Computed values

At the r²SCAN level, intermetallic PdCuIn₄ (I422) shows a resistivity times mean free path along worst axis of 10.1 ×10⁻¹⁶ Ω m². According to r²SCAN, HfPdGe (hafnium palladium germanide) (P6̄2m) has a states at the Fermi level per eV per atom of its element (Hf 5d) of 0.42, a states at the Fermi level per eV per atom of its element (Pd 4d) of 0.13, a states at the Fermi level per eV per atom of its element (Ge 4s) of 0.003 and a states at the Fermi level per eV per atom of its element (Ge 4p) of 0.15.